r2SCAN predicts that Sc2GaAlC (P4/mmm, #123) has a partial DOS of Sc 3d states at EF per eV and Sc atom of 0.17, a partial DOS of Ga 4s states at EF per eV and Ga atom of 0.002, a partial DOS of Ga 4p states at EF per eV and Ga atom of 0.12, a partial DOS of Al 3p states at EF per eV and Al atom of 0.041 and a partial DOS of C 2p states at EF per eV and C atom of 0.034.